Calculations on PdCo2Pt5Ni2 [P2/m] with r2SCAN yield an E<sub>form</sub> of -0.12 eV/atom.
With r2SCAN, we obtain for Y<sub>2</sub>C<sub>3</sub>N<sub>6</sub> [No. 12] (-1% strain applied along the [010] axis) a m<sub>e</sub>* of 0.80 m_0.
With r2SCAN, we obtain for WCaF<sub>6</sub> [No. 225] a reflectivity at 589 nm of 2.754 %, a refractive index at a wavelength of 589 nm of 1.398, an optical constant k at λ = 589 nm of 0.003, a refractive index at a wavelength of 193 nm of 1.897 and an optical constant k at λ = 193 nm of 0.032.
With r2SCAN, we obtain for Ga<sub>2</sub>CdMgBa [No. 22] a near-Fermi-level density of states (DOS, window half-width ≈ 0.4 eV) of 0.433 states/eV per atom.
With vdW-DF-cx, we obtain for Na<sub>2</sub>TeCl<sub>4</sub>Br<sub>2</sub> [No. 139] an E<sub>form</sub> of -1.19 eV/atom.
Calculations on HgPb<sub>5</sub>Se<sub>6</sub> [No. 12] with B3PW91 yield a calculated lowest direct bandgap of 1.647 eV.
Calculations on Ta3Mo2Rh [P4/mmm] with PBEsol yield a calculated band gap of 0.00 eV.
With sX-LDA, we obtain for VTi<sub>2</sub>S<sub>2</sub>Se<sub>4</sub> [No. 156] a largest atomic spin magnetic moment of 1.968 μB.
Calculations on CuIrO<sub>4</sub> [No. 65] with PBEsol yield a magnetic moment per atom of 0.08 Bohr magnetons per atom.
With PBEsol+DMFT, we obtain for PtNi [Pmmn] (+2% uniaxial strain along [001]) a calculated band gap of 0.00 eV. Experiment gives unstrained Pt0.5Ni0.5 (alloy, disordered fcc, Fm-3m) a band gap of 0 eV (a metal, no gap).
With LDA, we obtain for PtCoFe<sub>10</sub> [No. 2] a calculated band gap of 0.00 eV.
Calculations on Pt4Rh [I4/m] (on the lattice of Co4Rh) with PBEsol yield a calculated band gap of 0.00 eV.
Calculations on vanadium monoselenide (VSe) [No. 194] with HISS (remark: not the ground state) yield a magnetic moment per atom of 1.50 Bohr magnetons per atom.
Calculations on HfIr5Al4 [P4/mmm] (+1.5% uniaxial strain along [001]) with mBEEF yield a near-Fermi-level density of states (DOS, window half-width ≈ 0.2 eV) of 0.189 states/eV per atom, an energy difference ΔE with respect to the unstrained lattice of 2.648 meV/atom and a uniaxial tensile stress (negative in compression) of 4.216 GPa.
With r2SCAN+D3(BJ), we obtain for WMo3SSe7 [Pm] an a of 5.688 angstrom, a b-axis length of 3.285 angstrom, a c lattice constant of 12.96 angstrom, a ρ of 7.247 g/cm3, a mean nearest-neighbour distance of 2.494 angstrom and a conventional-cell β of 90.02 °.
Calculations on C<sub>16</sub>H<sub>24</sub>I<sub>4</sub>CuN<sub>2</sub> [No. 5] with LDA yield a magnetic moment per atom of 0.02 Bohr magnetons per atom.
Calculations on ScWRu [Imma] with r2SCAN yield a near-Fermi-level density of states (DOS, window half-width ≈ 0.2 eV) of 0.721 states/eV per atom.
Calculations on In2Ga2STe3 [P3m1] with vdW-DF-cx yield a calculated lowest direct bandgap of 0.314 eV.
Calculations on In<sub>3</sub>Rh<sub>2</sub>Ru [No. 139] ((001) in-plane biaxial strain of +2.25%, no out-of-plane cell relaxation) with TM yield a near-Fermi-level density of states (DOS, window half-width ≈ 0.4 eV) of 0.365 states/eV per atom.
Calculations on Ga<sub>4</sub>V<sub>8</sub>BC<sub>3</sub> [No. 160] ((0001) in-plane biaxial strain of +1.6%, no out-of-plane cell relaxation) with r2SCAN yield a near-Fermi-level density of states (DOS, window half-width ≈ 0.4 eV) of 0.552 states/eV per atom and a half-trace of the in-plane stress tensor (compression negative) of 6.224 GPa.
With r2SCAN, we obtain for Mo4Ir2PtAg [Pmm2] a mean atomic volume of 15.1 Å^3/atom.
Calculations on Ti<sub>4</sub>GeC<sub>2</sub>Se [No. 187] (same cell size and shape as Ti<sub>4</sub>SnC<sub>2</sub>Se) with v2-sregTM yield a near-Fermi-level density of states (DOS, window half-width ≈ 0.2 eV) of 0.442 states/eV per atom.
Calculations on GaCdPd<sub>10</sub>As<sub>2</sub> [No. 47] (-0.5% equibiaxial strain in (100)) with PBEsol yield a near-Fermi-level density of states (DOS, window half-width ≈ 0.4 eV) of 0.336 states/eV per atom, an energy difference ΔE with respect to the unstrained lattice of 0.498 meV/atom and a half-trace of the in-plane stress tensor (compression negative) of -1.004 GPa.
Calculations on Fe12Si5 [R32] with PET-OMat-S (machine-learned potential) yield an E<sub>form</sub> of -0.28 eV/atom.